Computed values

Q: What does r²SCAN-D4//ωB97X-D3(BJ) give for the gas-phase dissociative ionization e⁻ + HfCpCl → HfCp + Cl⁺ + 2 e⁻ (remark: not checked against measurements; a ground state's spin is unsure)?
A: The thermochemical threshold energy at 0 K is 18.61 eV.

Q: What does r²SCAN-D4//ωB97X-D3(BJ) give for the gas-phase dissociative electron attachment e⁻ + Hnacnac → CH3NC(CH3)CHC(CH3)NH + CH3⁻ (parent molecule: N,N'-dimethyl-2,4-pentanediimine (enamine)) (remark: not checked against measurements)?
A: The thermochemical threshold energy at 0 K is 3.00 eV.

Q: What does CCSD(T)//ωB97X-D3(BJ) give for the gas-phase dissociative electron attachment e⁻ + SnCl3I → SnCl2I⁻ + Cl (remark: not checked against measurements)?
A: The thermochemical threshold energy at 0 K is -0.52 eV.

Q: What does CCSD(T)//ωB97X-D3(BJ) give for the gas-phase ion-pair formation e⁻ + ScH(OMe)2 → ScH(OMe)⁺ + OCH3⁻ + e⁻ (remark: not checked against measurements)?
A: The thermochemical threshold energy at 0 K is 9.83 eV.

Task: estimate the CCSD(T)//ωB97X-D3(BJ) result for the gas-phase dissociative ionization e⁻ + AlH3(NH3) → AlH2(NH3) + H⁺ + 2 e⁻ (remark: not checked against measurements).
Answer: thermochemical threshold energy at 0 K 17.34 eV

Q: What does r²SCAN-D4//ωB97X-D3(BJ) give for the gas-phase dissociative ionization e⁻ + ZrCpBr → ZrCp⁺ + Br + 2 e⁻ (remark: not checked against measurements)?
A: The thermochemical threshold energy at 0 K is 10.43 eV.

Task: estimate the PBE0-D3(BJ)//ωB97X-D3(BJ) result for the gas-phase dissociative ionization e⁻ + MoCp(allyl)(CO)2 → MoCp(allyl)(CO)⁺ + CO + 2 e⁻ (remark: not checked against measurements).
Answer: thermochemical threshold energy at 0 K 8.49 eV

Q: What does PBE0-D3(BJ)//ωB97X-D3(BJ) give for dissociative electron ionisation of an isolated FeOF2 molecule into FeF2⁺, atomic oxygen and 2 outgoing electrons (remark: not checked against measurements; the double hybrid and the other functionals disagree)?
A: The thermochemical threshold energy at 0 K is 12.85 eV.

Task: estimate the ωB97M-V//ωB97X-D3(BJ) result for the gas-phase dissociative ionization e⁻ + RhCp(C2Me2) → Rh(C2Me2)⁺ + Cp + 2 e⁻ (C2Me2: 2-butyne) (remark: not checked against measurements; a ground state's spin is unsure).
Answer: thermochemical threshold energy at 0 K 10.53 eV

Q: What does B2GP-PLYP-D3(BJ)//ωB97X-D3(BJ) give for the gas-phase dissociative ionization e⁻ + GeH3(NEtMe) → GeH2(NEtMe) + H⁺ + 2 e⁻ (remark: not checked against measurements)?
A: The thermochemical threshold energy at 0 K is 16.86 eV.

Q: What does ωB97M-V//ωB97X-D3(BJ) give for the gas-phase ion-pair formation e⁻ + Ta(NEt2)2 → Ta(NEt2)⁻ + NEt2⁺ (rearranged) + e⁻ (remark: not checked against measurements)?
A: The thermochemical threshold energy at 0 K is 8.84 eV.

Q: What does PBE0-D3(BJ)//ωB97X-D3(BJ) give for the gas-phase dissociative ionization e⁻ + BF3(PMe3) → BF2(PMe3)⁺ + F + 2 e⁻ (remark: not checked against measurements)?
A: The thermochemical threshold energy at 0 K is 11.63 eV.

Q: What does ωB97M-V//ωB97X-D3(BJ) give for the gas-phase dissociative ionization e⁻ + Al(NEt2) → Al + NEt2⁺ (rearranged) + 2 e⁻ (remark: not checked against measurements)?
A: The thermochemical threshold energy at 0 K is 8.83 eV.

Task: estimate the r²SCAN-D4//ωB97X-D3(BJ) result for dissociative electron ionisation of an isolated SnHCl molecule into SnH⁺, atomic chlorine and 2 outgoing electrons (remark: not checked against measurements).
Answer: thermochemical threshold energy at 0 K 11.35 eV

Q: What does B2GP-PLYP-D3(BJ)//ωB97X-D3(BJ) give for the gas-phase dissociative electron attachment e⁻ + Al(vinyl)Cl2 → Al(vinyl)Cl⁻ + Cl (remark: not checked against measurements)?
A: The thermochemical threshold energy at 0 K is 3.48 eV.

Q: What does B2GP-PLYP-D3(BJ)//ωB97X-D3(BJ) give for the gas-phase dissociative electron attachment e⁻ + Mg(NEt2)(OH) → Mg(NEt2) + OH⁻ (remark: not checked against measurements)?
A: The thermochemical threshold energy at 0 K is 2.97 eV.

Q: What does B2GP-PLYP-D3(BJ)//ωB97X-D3(BJ) give for the process GaHI2(g) + e⁻ → GaI2(g) + H⁺(g) + 2e⁻ (remark: not checked against measurements)?
A: The thermochemical threshold energy at 0 K is 16.52 eV.

Q: What does PBE0-D3(BJ)//ωB97X-D3(BJ) give for the gas-phase dissociative ionization e⁻ + TiCl3(OEt) → TiCl2(OEt) + Cl⁺ + 2 e⁻ (remark: not checked against measurements)?
A: The thermochemical threshold energy at 0 K is 16.94 eV.

Q: What does r²SCAN-D4//ωB97X-D3(BJ) give for the gas-phase dissociative ionization e⁻ + ZrCl3(NHtBu) → ZrCl3 + NHtBu⁺ (rearranged) + 2 e⁻ (remark: not checked against measurements)?
A: The thermochemical threshold energy at 0 K is 9.04 eV.

Q: What does ωB97M-V//ωB97X-D3(BJ) give for the gas-phase ion-pair formation e⁻ + AlMe(O2CH) → Al(O2CH)⁺ + CH3⁻ + e⁻ (remark: not checked against measurements)?
A: The thermochemical threshold energy at 0 K is 10.00 eV.

Q: What does ωB97M-V//ωB97X-D3(BJ) give for gas-phase negative ion formation via e⁻ + TiOF → TiF + O⁻ (remark: not checked against measurements; unsure, as CCSD(T) disagrees)?
A: The thermochemical threshold energy at 0 K is 5.23 eV.

Q: What does ωB97M-V//ωB97X-D3(BJ) give for dissociative electron ionisation of an isolated GaCl(PH3) molecule into Ga(PH3)⁺, atomic chlorine and 2 outgoing electrons (remark: not checked against measurements)?
A: The thermochemical threshold energy at 0 K is 10.02 eV.

Q: What does CCSD(T)//ωB97X-D3(BJ) give for the gas-phase dissociative ionization e⁻ + MoCp(NH2) → MoCp + NH2⁺ + 2 e⁻ (remark: not checked against measurements)?
A: The thermochemical threshold energy at 0 K is 15.51 eV.

Q: What does r²SCAN-D4//ωB97X-D3(BJ) give for the gas-phase dissociative electron attachment e⁻ + MoMeF3 → MoF3 + CH3⁻ (remark: not checked against measurements)?
A: The thermochemical threshold energy at 0 K is 2.39 eV.

Task: estimate the ωB97M-V//ωB97X-D3(BJ) result for the gas-phase dissociative ionization e⁻ + MoMeF4 → MoMeF3⁺ + F + 2 e⁻ (remark: not checked against measurements).
Answer: thermochemical threshold energy at 0 K 12.86 eV

Task: estimate the B2GP-PLYP-D3(BJ)//ωB97X-D3(BJ) result for the gas-phase dissociative ionization e⁻ + AlH(SMe) → Al(SMe)⁺ + H + 2 e⁻ (remark: not checked against measurements).
Answer: thermochemical threshold energy at 0 K 9.91 eV

Task: estimate the r²SCAN-D4//ωB97X-D3(BJ) result for the gas-phase dissociative electron attachment e⁻ + TiF4(PMe3) → TiF3(PMe3) + F⁻ (remark: not checked against measurements).
Answer: thermochemical threshold energy at 0 K 2.42 eV

Task: estimate the B2GP-PLYP-D3(BJ)//ωB97X-D3(BJ) result for the gas-phase dissociative ionization e⁻ + BMe(OH) → BMe⁺ + OH + 2 e⁻ (remark: not checked against measurements).
Answer: thermochemical threshold energy at 0 K 13.85 eV

Task: estimate the PBE0-D3(BJ)//ωB97X-D3(BJ) result for the gas-phase ion-pair formation e⁻ + Y(EtCp) → Y⁺ + EtCp⁻ + e⁻ (remark: not checked against measurements; a ground state's spin is unsure).
Answer: thermochemical threshold energy at 0 K 8.54 eV

Q: What does ωB97M-V//ωB97X-D3(BJ) give for fragmentation of a free BF molecule into B⁺ + F⁻ by inelastic electron scattering (remark: not checked against measurements)?
A: The thermochemical threshold energy at 0 K is 12.80 eV.

Task: estimate the B2GP-PLYP-D3(BJ)//ωB97X-D3(BJ) result for gas-phase negative ion formation via e⁻ + RuFCl3 → RuCl3 + F⁻ (remark: not checked against measurements; a ground state's spin is unsure).
Answer: thermochemical threshold energy at 0 K -0.06 eV

Q: What does ωB97M-V//ωB97X-D3(BJ) give for dissociative electron attachment to gas-phase SiHBr2I yielding SiHBr2⁻ + I (remark: not checked against measurements)?
A: The thermochemical threshold energy at 0 K is 0.40 eV.